reaction Hf(CH3O)(MeCp)2* → Hf(MeCp)2* + CH3O* on Si-terminated HfSi(210) (axes b < c < a) / RPBE//rev-vdW-DF2 (remark: this method puts whole depositions too far uphill) / reaction energy relative to isolated adsorbed species, without coadsorbate interactions: 0.83 eV